First-principles data

crystal; symmetry; case; theory; result; observed
CsKNaAlH2F4; I-4m2; -; r2SCAN+rVV10; "density 3.46 g/cm³; energy above competing phases 46 meV/atom; cohesive energy 3.90 eV/atom"; -
ordered In0.75Ga0.25Se0.125S0.875; R3m; -; r2SCAN+rVV10; "density 4.58 g/cm³; energy above competing phases 30 meV/atom; cohesive energy 3.57 eV/atom"; -
NaCl-type SnSe; -; -; r2SCAN+rVV10; "density 6.13 g/cm³; cohesive energy 3.52 eV/atom; states at Fermi level 0.01 per eV per atom"; "SnSe (Pnma): cohesive energy = 619 kJ/mol (heats of formation); SnSe (orthorhombic, Pnma): density = 6.18 g/cm³"
Zn2BeTe2Se; Cmc2_1; -; r2SCAN+rVV10; "density 5.45 g/cm³; energy above competing phases 63 meV/atom; cohesive energy 3.10 eV/atom"; -
Ba-Cu compound Ba2Cu3; R-3m; -; r2SCAN+rVV10; "density 5.47 g/cm³; energy above competing phases 27 meV/atom; cohesive energy 3.36 eV/atom; states at Fermi level 0.51 per eV per atom"; -
bcc Bi; -; spin-restricted; r2SCAN+rVV10; "density 11.36 g/cm³; cohesive energy 2.36 eV/atom; states at Fermi level 0.62 per eV per atom"; "Bi (R-3m): cohesive energy = 2.18 eV per atom (0 K); Bi (rhombohedral, R-3m): density = 9.8 g/cm³ (298 K)"
ordered Mg0.5Zn0.5NbN2; R3m; -; r²SCAN; "density 6.33 g/cm³; cohesive energy 5.30 eV/atom; states at Fermi level 0.377 per eV per atom"; -
barium calcium silicide (BaCaSi); P4/nmm; -; r2SCAN+rVV10; "density 3.42 g/cm³; energy above competing phases -37 meV/atom; cohesive energy 3.64 eV/atom"; -
Ta-Hg compound Ta2Hg; I4/mmm; -; r²SCAN; "density 16.62 g/cm³; cohesive energy 5.11 eV/atom; states at Fermi level 1.023 per eV per atom"; -
CsRbCa2H6; Fm-3m; -; r²SCAN; "density 2.67 g/cm³; energy above competing phases 9 meV/atom; cohesive energy 2.47 eV/atom"; -
gamma-TeO2; P212121; -; r²SCAN; "density 5.58 g/cm³; energy above competing phases -64 meV/atom; cohesive energy 3.71 eV/atom"; "TeO2 (P41212): cohesive energy = 241.8 kcal/mol; TeO2 (paratellurite, P41212): density = 6 g/cm³ (293 K)"
Cs3BaZrSbTe3; P21/c; -; r²SCAN; "density 4.09 g/cm³; energy above competing phases 121 meV/atom; cohesive energy 3.36 eV/atom"; -
radium lead germanide (RaPbGe); Pnma; -; r²SCAN; "density 7.55 g/cm³; energy above competing phases 47 meV/atom; cohesive energy 3.23 eV/atom"; -
Ga2Ge2SeS; R3m; -; r2SCAN+D4; "density 4.73 g/cm³; energy above competing phases 32 meV/atom"; -
theta-CuGa2; -; -; r2SCAN+rVV10; "density 7.50 g/cm³; energy above competing phases 14 meV/atom; cohesive energy 3.49 eV/atom; states at Fermi level 0.23 per eV per atom"; -
RbAu2PO4; I-42d; -; r²SCAN; "density 4.03 g/cm³; energy above competing phases 159 meV/atom; cohesive energy 4.19 eV/atom"; -
LiZr2RhIrCuSn2; R3m; -; r2SCAN+rVV10; "density 9.79 g/cm³; energy above competing phases 38 meV/atom; cohesive energy 5.47 eV/atom"; -
cesium platinum telluride (CsPtTe); Pnma; -; r²SCAN; "density 6.96 g/cm³; energy above competing phases 88 meV/atom; cohesive energy 3.61 eV/atom; states at Fermi level 0.73 per eV per atom"; -
AgHgZnInSeS3; Pc; -; r²SCAN; "density 5.65 g/cm³; energy above competing phases 29 meV/atom; cohesive energy 2.89 eV/atom"; -
Ba2Pd; I41/amd; -; PBEsol; "density 4.95 g/cm³; states at Fermi level 0.57 per eV per atom"; -
tantalum vanadium oxide (TaVO5); P4/n; -; r2SCAN+U+rVV10; "density 5.86 g/cm³; energy above competing phases -12 meV/atom"; -
CaTiTa3V2Co2Ru4Sb7; R3m; -; r²SCAN; "density 8.95 g/cm³; energy above competing phases 31 meV/atom; cohesive energy 5.09 eV/atom"; -
SbOSe; C2/m; -; r2SCAN+rVV10; "density 5.28 g/cm³; energy above competing phases 156 meV/atom; cohesive energy 3.50 eV/atom"; -
Hf2N; R-3m; -; rev-vdW-DF2; "density 13.34 g/cm³; energy above competing phases 81 meV/atom; states at Fermi level 0.76 per eV per atom"; -
LiSc3Sb4; Pm-3m; -; r²SCAN; "density 5.17 g/cm³; energy above competing phases 129 meV/atom; cohesive energy 3.82 eV/atom; states at Fermi level 0.47 per eV per atom"; -
LiZnSiB6; Cmce; -; r²SCAN; "density 2.72 g/cm³; energy above competing phases 139 meV/atom; cohesive energy 5.05 eV/atom"; -
niobium molybdenum nitride (NbMo6N4); C2/m; -; r²SCAN; "density 9.29 g/cm³; energy above competing phases 75 meV/atom; cohesive energy 5.85 eV/atom; states at Fermi level 0.42 per eV per atom"; -
yttrium selenide (Y2Se3); R-3c; -; r2SCAN+rVV10; "density 4.83 g/cm³; energy above competing phases 29 meV/atom; cohesive energy 5.52 eV/atom"; Y2Se3 (Fddd): density = 5.13 g/cm³
scandium zirconium nitride (Sc3ZrN3); Cm; -; PBEsol; "density 4.86 g/cm³; energy above competing phases 32 meV/atom; states at Fermi level 0.39 per eV per atom"; -
Y2Hg9Ge4F24; P-1; -; r2SCAN+D4; "density 7.23 g/cm³; energy above competing phases 34 meV/atom; states at Fermi level 0.05 per eV per atom"; -
B2 CoBe; -; spin-restricted; r²SCAN; "density 6.65 g/cm³; cohesive energy 4.41 eV/atom; states at Fermi level 1.13 per eV per atom"; CoBe (Pm-3m): density = 6.307 g/cm³ (X-ray density)
gallium tungsten nitride (GaWN3); Cc; -; r²SCAN; "density 5.90 g/cm³; energy above competing phases 228 meV/atom; cohesive energy 5.34 eV/atom"; -